Simulation summary

## In on Si's site with added H near the interface of pseudomorphic Si0.75Ge0.25 on Si(001), 3.4 Å from interface 1 on the Si side
DFT-r2SCAN results
remark: one site in one model; the passivant doesn't stay bonded at the defect; not checked against measurements
binding energy with respect to atomic H (positive = exothermic binding), q = -1 → -1: 0.49 eV

## yttrium aluminum nitride YAl3N4 [#8], substitutional Au on the Y site (AuY), alloy with an ordered atomic arrangement
DFT-HSE06 results
r_min(Au–N), charge state q = +2: 2.01 Å
gold displacement from the lattice site in the +2 charge state: 0.90 Å
r_min(Au–N), charge state q = 0: 2.10 Å
gold displacement from the lattice site in the 0 charge state: 0.18 Å
r_min(Au–N), charge state q = -1: 2.08 Å
gold displacement from the lattice site in the -1 charge state: 0.44 Å

## gas-phase protolysis TaH3Cp2 + HBr → TaH3CpBr + CpH
PBE0-D3(BJ)//ωB97X-D3(BJ) results
remark: the same calculation in ωB97M-V missed its lab check on transition metals' reaction enthalpies
ΔH_r(T = 298 K): 69.3 kJ/mol

## oxidative addition of Si2H6 to Ru(cod)(CO)2 in the gas phase, giving Ru(SiH3)2(cod)(CO)2, cod: 1,5-cyclooctadiene
PW6B95-D3(BJ)//ωB97X-D3(BJ) results
remark: the same calculation in ωB97M-V missed its lab check on transition metals' reaction enthalpies
ΔH_r(T = 298 K): -162.2 kJ/mol

## formation of Ti(CH2)Cl3 and NH3 from Ti(CH3)Cl3 and NH2 via gas-phase abstraction
r2SCAN-D4//ωB97X-D3(BJ) results
remark: the same calculation in ωB97M-V missed its lab check on activation energies
enthalpy of activation at 298 K (doublet pathway, from separated reactants): 1.9 kJ/mol

## breaking of the Al-O bond in a cluster model of Al2O3, AlCl2(H2O)-OAl(OH)2(H2O), by aqueous H2O2 along a pathway that preserves the latter's O-O bond, 1 M etchant, 3 more waters treated explicitly, bond from the metal to the incoming group forms first
PBE0-D3(BJ)/SMD//B3LYP-D4 results
remark: this method missed its lab check; the change with temperature is unreliable; the metal has fewer neighbors than in many solids, so may react far more easily than its film; the metal may hold too few waters; ωB97M-V's barriers on metals are below measured ones; forms with a further bridge, which can be much lower, were left out
log10 of the Eyring rate constant per bond (s⁻¹) at 80 °C and 1 M etchant: 4.0

## bare Rh(111) slab, Cl atom (bonded to 3 Rh of the surface) of reacted SiHCl3 (split into Cl2Si (on Rh), H (on Rh) and Cl (on Rh)), coverage = 1.01/nm2
PBEsol ΔSCF on r2SCAN+rVV10 geometries results
remark: not checked against measurements; other products may be lower
Cl 2p3/2 BE shift (after adding the work function of the surface without adsorbates, reference: Cl attached to Si in SiHCl3 vapor): -2.57 eV

## amorphous phase of In-Ga-Zn-O with 2:1:2 cation stoichiometry, O atom (bonded to 2 In and 2 Zn at 1.97 to 2.18 Å), quenched, defect-free, sample ID 7
DFT-r2SCAN results
remark: such values missed their lab check; a learned potential made the glass
¹⁷O C_Q: -1.86 MHz
asymmetry parameter of the nuclear quadrupole interaction: 0.76

## wet-etch step in which aqueous HF2⁻ breaks the Si-Ge bond of the SiGe cluster model Si(OH)3-Ge(SiH3)3, extra explicit waters: 3, etchant: 1 M, mechanism: associative
r2SCAN-D4/SMD//B3LYP-D4 results
remark: this method missed its lab check
free energy of the pre-reaction complex with respect to the isolated reactants at 25 °C: 1.1 kJ/mol
Gibbs free energy of the first transition state (Si-F bond formation and H transfer) relative to the separated reactants at 25 °C: 38.5 kJ/mol
relative Gibbs energy of intermediate 1 (adduct, 25 °C, separated reactants = 0): 18.7 kJ/mol
Gibbs free energy of the second intermediate (bond cleaved, new group on the central atom) relative to the separated reactants at 25 °C: -28.2 kJ/mol
Gibbs free energy of TS3 (H transfer) relative to the separated reactants at 25 °C: -11.8 kJ/mol
Gibbs free energy of the product complex relative to the separated reactants at 25 °C: -91.1 kJ/mol

## clean amorphous HfO2 surface, surface Hf atom (bonded to 5 O, and to O of the adsorbate; 1.9 Å below the adsorbate-free surface's top heavy atom) beside reacted H2O (split into OH (on Hf) and H (on O)), coverage = 0.84/nm2
PBEsol ΔSCF on r2SCAN+rVV10 geometries results
remark: its lab check passed, but had no case like this; one small patch, and a learned potential made the glass; its calibration, in a metal, may not carry over; other products may be lower; less sure for a transition metal in a compound
E_B(Hf 4f7/2) (adsorbate-free surface E_vac = 0, calibrated to one experimental line): 21.34 eV

## clean TiN(100) surface, C atom (in C4H13N2Si; bonded to 3 H and N; one of 4 alike) of the adsorbed product of the step SiH(NMe2)3 → SiH(NMe2)2* + NMe2*, coverage = 0.86/nm2
r2SCAN on r2SCAN+rVV10 geometries results
remark: the program warned about the relaxation's electronic state; the product may have lower forms
ground-state q_Bader(C): 0.39 e
initial-state C 1s CLS range over like atoms (max − min): 0.31 eV

## 2H-aluminium nitride, complex formed by substitutional S on the N site and substitutional Ge on the Al site (SN–GeAl), charge -1, spin 1/2, about Cs symmetry, nucleus: Ge with 2 N at 2.00 Å, 1 S at 2.52 Å and 2 Al at 2.58 Å, part of the defect and with the most spin
PBEsol on HSE06 geometries results
remark: the isotropic part lacks core polarization
isotropic ⁷³Ge hyperfine constant: -72.7 MHz
⁷³Ge dipolar hyperfine constant T (A∥ = a_iso + 2T): -25.3 MHz

## amorphous indium zinc oxide with an atomic In:Zn ratio of 2:1, O atom (bonded to 2 In and 2 Zn; to 3 In without the defect; 3.12 Å from the defect) at an O vacancy (charge +2; the missing O was bonded to 2 In and 1 Zn; nearest metals In at 2.4 Å, Zn at 2.6 Å, In at 2.8 Å, In at 3.0 Å and In at 3.1 Å)
HSE06 on r2SCAN geometries results
remark: such values missed their lab check; a learned potential made the glass
¹⁷O C_Q: 2.53 MHz

## ordered Hf0.5Zr0.5O2 [#7], substitutional N on the O site (NO), O site, CN = 2 Hf + 2 Zr, ⟨d⟩ = 2.19 Å, M = 1 μB (q = +6) and 0 μB (q = +5)
DD-r2SCAN results
remark: it has rearranged away from the named sites; one charge is never the lowest (negative U); an unsure charge correction; a lower structure may be missing; such values missed their lab check
classical (Franck-Condon) emission energy for radiative electron capture at charge +6: 4.49 eV

## bare Ni(111) slab, surface Ni atom (bonded to 9 Ni, and to 2 C and Mo of the adsorbate; 0.1 Å above the adsorbate-free surface's top heavy atom) beside reacted Mo(CO)6 (split into C5MoO5 (on Ni) and CO (on Ni)), coverage = 1.20/nm2
RPBE ΔSCF on r2SCAN+rVV10 geometries results
remark: its lab check passed, but had no case like this; its calibration, in a metal, may not carry over; other products may be lower; about the mean of a spin-split line
binding energy of the Ni 2p3/2 photoemission line (zero at the Fermi level, calibrated using one measured line): 852.15 eV

## Co(0001) slab, initially bare, with Cl surface coverage of 9.5 atoms per square nanometre, reaction HCl(g) → Cl(surface) + 1/2 H2(g), surface unit cell of 0.63 nm²
RPBE//r2SCAN+rVV10 results
remark: r2SCAN+rVV10 missed its lab check
avg. reaction energy, zero to current coverage: -0.48 eV

## the aqueous cleavage of the Hf-O bond of Hf(OSiH3)2(OH)-OSiH3 (a cluster model of a silicate of Hf) by F⁻, 3 further explicit waters, etchant at 1 mol/L, a path on which the metal first binds the new group
LC-ωPBE-D3(BJ)/SMD//B3LYP-D4 results
remark: this method missed its lab check; the metal has fewer neighbors than in many solids, so may react far more easily than its film; the metal may hold too few waters; ωB97M-V's barriers on metals are below measured ones; forms with a further bridge, which can be much lower, were left out
free energy of activation ΔG_act (25 °C, max. rise from reactants or any prior minimum): 62.4 kJ/mol
log10 of the Eyring rate constant per bond (s⁻¹) at 25 °C and 1 M etchant: 1.9

## amorphous phase of In-Ga-Zn-O with 1:1:4 cation stoichiometry, Ga atom (neighbours O at 1.83, 1.84, 1.84 and 1.87 Å; nearest metal Zn at 3.07 Å), quenched, defect-free, sample ID 5
HSE06 ΔSCF on r2SCAN geometries results
remark: not checked against measurements; a learned potential made the glass
ΔBE(Ga 2p) relative to the Ga mean in the defect-free film: 0.16 eV

## BiSbTe3 [#10], substitutional Br on the Te site (BrTe), ordered alloy, 1e site, 2 Sb + 4 Bi neighbours at a mean 3.23 Å, most favourable growth conditions, Δμ_Br = -1.08 eV and Δμ_Te = -0.22 eV relative to the elements
r2SCAN+rVV10 with HSE06 band edges results
remark: an unsure finite-size correction; not checked against measurements
formation energy at the VBM for charge state +1: 0.01 eV
formation energy for E_F in the middle of the band gap: 0.31 eV

## intermetallic Ru2Al3 [#139], Ge diffusing by the vacancy mechanism, Al-site substitutional–vacancy pair, vacancy also on the Al site
DFT-r2SCAN results
Bader charge of Ge in the lowest-energy configuration: 0.11 e
Ge magnetic moment in the lowest-energy configuration: 0 μ_B
relaxation volume Ω_rel of the lowest-energy state: -6.5 Å3
minimum Ge-Ru distance in the ground state: 2.56 Å
minimum Ge-Al distance in the ground state: 2.87 Å

## N on As's site with added H near the interface of Al2O3 on As-terminated In0.5Ga0.5As(001), 3.8 Å into the In0.5Ga0.5As from interface 1, the upper As-terminated (001) face of In0.5Ga0.5As against Al2O3
DFT-HSE06 results
remark: one site in one model
M_tot (spin) for charge state -1: 0.00 μ_B

## layer of atomic N on the Si/Ti-terminated C54-TiSi2(131) surface, axes a < b < c, 5.4 N atoms/nm²
rev-vdW-DF2 results
remark: this method missed its lab check on pure metals
reaction energy per N atom for NH3(g) → N* + 3/2 H2(g), negative if exothermic: -0.43 eV

## gaseous TiCpF2, name: (cyclopentadienyl)difluorotitanium
binary-encounter-Bethe (BEB) theory on G0W0 levels//ωB97X-D3(BJ) results
remark: not checked against measurements
total EI cross section (70 eV): 16.7 Å²
total EI cross section (100 eV): 16.8 Å²
total EI cross section (200 eV): 14.1 Å²
total EI cross section (500 eV): 8.64 Å²
total EI cross section (1000 eV): 5.34 Å²

## bare Ta(110), surface Ta atom (bonded to 14 Ta, and to N of the adsorbate; 2.2 Å below the adsorbate-free surface's top heavy atom) beside reacted NO (split into N (on Ta) and O (on Ta)), coverage 0.81 per nm²
RPBE ΔSCF on r2SCAN+rVV10 geometries results
remark: other products may be lower
binding energy of the Ta 4f7/2 photoemission line (zero at the Fermi level, calibrated using one measured line): 21.99 eV
Ta 4f7/2 binding energy shift relative to the substrate peak: 0.42 eV

## Ca-substituted ZnS in the rocksalt structure (Ca cation-site fraction 33.3%), stress-free, Zn32Ca16S48 SQS supercell, one configuration
HSE06 on r2SCAN+rVV10 geometries results
remark: this method missed its lab check
calculated energy band gap (counting any defect levels): 2.84 eV

## amorphous phase of In-Ga-Zn-O with 5:1:3 cation stoichiometry, metal with a share of the trapped electrons at an O vacancy (charge 0)
DFT-r2SCAN results
remark: such values missed their lab check; a learned potential made the glass; some sites may ionize in a larger cell; some sites aren't minima in HSE06
⁶⁷Zn QCC magnitude (C_Q), avg. of 8 sites where the metal is Zn: 18.8 MHz
⁶⁷Zn NMR quadrupolar coupling magnitude abs(C_Q), lowest of 8 Zn sites: 10.3 MHz
maximum absolute nuclear quadrupole coupling constant C_Q of zinc-67 among 8 sites where that atom is zinc: 30.5 MHz
site-to-site variation in the absolute ⁶⁷Zn quadrupole coupling constant C_Q (1σ, 8 zinc sites): 9.0 MHz

## 3C-carborundum [#216], complex formed by a vacancy on the C sublattice and substitutional Al on the Si site (VC–AlSi), 3C polytype, charge 0, spin 1/2, about Cs symmetry, nucleus: Si with 3 C at 1.86 to 1.91 Å, 3.22 Å from the atom with the most spin, mean of 2 alike
DD-PBE0 on HSE06 geometries results
remark: the isotropic part lacks core polarization
isotropic ²⁹Si hyperfine parameter A_iso: -83.8 MHz
axial spin-dipolar term b of the ²⁹Si A-tensor (A∥ = a_iso + 2b): -10.1 MHz

## excess carbon atom in a-MoN, one supercell, lowest-energy site, neighbors Mo 2.06, Mo 2.12, Mo 2.16, Mo 2.18, Mo 2.22, Mo 2.31 Å, no zero-point energy
DFT-r2SCAN results
remark: not checked against measurements; a most stable site has a host atom moved to another place, and a lower one may have been missed; a learned potential made the glass
E_s at the most stable site per atom (diamond reference): 0.46 eV

## the transition state of the gas-phase insertion SiCl4 + GeH2 → GeH2ClSiCl3, singlet path
ωB97X-D3(BJ) results
bond-breaking Si···Cl distance: 2.13 Å
MBO(Si–Cl) for the breaking bond: 0.96
incipient Si–Ge bond distance: 2.70 Å
Mayer bond order of the forming Si-Ge bond: 0.49
incipient Ge–Cl bond distance: 2.51 Å
Mayer bond order of the forming Ge-Cl bond: 0.40

## ZnSnO3 in non-crystalline form, reaction Zn-O + H2 → Zn-H + H-O of one molecule with one Zn-O bond, for a single typical 1.99 Å bond, target Zn 4-fold coordinated by O, leaving O 4-fold by Zn at 90°, 109° and 113° to the bond
r2SCAN on r2SCAN+rVV10 geometries results
remark: the same calculation in r2SCAN+rVV10 missed its lab check on reaction energies; a learned potential made the glass; other bonds change too; the search is unsure in glasses with a metal; reducing the cations instead may be far more favourable
reaction energy ΔE referenced to the isolated molecule and the bare glass, negative if favorable: 0.94 eV

## amorphous SiO2 with 4.1 OH per nm², band of the Si-O stretch of OH bonded to Si (mixed with the bend of OH bonded to Si; motion of the slab's own bonds; the higher in wavenumber of 2 such; one mode per cell) at the reacting site after the step O-H* + SiMe3(OMe) → O-SiMe2(OMe)* + CH4, 1.5 nm² cell
rev-vdW-DF2 results
remark: one small patch, and a learned potential made the glass; the product may have lower forms
mean length of the bonds involved in the stretch: 1.610 Å

## amorphous Si3N4 surface terminated with 4.3 NH2 and 4.3 NH per nm², etch step (*N)2SiF2 + HF(g) + HF(g) → (*N)SiF3 + *NH + HF(g) (HF breaking the Si-N back bond, with a second HF as the proton's relay; once the site has reacted with 1 HF), fourfold-coordinated Si, initially 1.59/1.60 Å from its F neighbors and 1.71/1.73 Å from its N neighbors, 1.71 Å bond dissociates, 1.16 nm² simulation cell
HSE06-D3(BJ)//r2SCAN+rVV10 results
remark: not checked against measurements; its edge-sharing tetrahedra may be unusually reactive; one patch of a glass that a learned potential made; one site of one small amorphous model; the surface is metastable, as it has a lower form
reaction energy ΔE_r (free reactants → free products): -0.96 eV
reaction energy from separated reactants to adsorbed products: -1.38 eV